DFT results

Calculations on a Zn atom (bonded to 4 O; 1.94 Å from the defect) at an O vacancy (charge +2; the missing O was bonded to 2 Ga and 1 Zn; nearest metals Ga at 1.6 Å, Zn at 1.9 Å, Zn at 2.5 Å, Ga at 2.8 Å and Zn at 3.1 Å) in InGaZnO₄ (amorphous) with r2SCAN (remark: not checked against measurements; a learned potential made the glass; includes a lasting rearrangement of the glass; without the cell's charged background, about 0.2 eV higher per unit of positive charge; with the core hole its sign may differ) yield an initial-state Zn 1s binding-energy shift (relative to its element's mean in the defect-free film) of 0.67 eV and an initial-state Zn 1s binding-energy shift (relative to the same atom without the defect) of 0.46 eV.